Simulation summary

bare Co(0001), F atom (bonded to 3 Co of the surface; one of 3 alike) of reacted NF3 (split into N (on Co) and 3 × F (on Co)), coverage 1.19 per nm² by r2SCAN+rVV10 (remark: other products may be lower) => shortest adsorbate–surface F–Co distance 2.01 angstrom, maximum bond length r_max(F–Co_surf) 2.05 angstrom, Δz above the uppermost heavy atom of the adsorbate-free surface 1.5 angstrom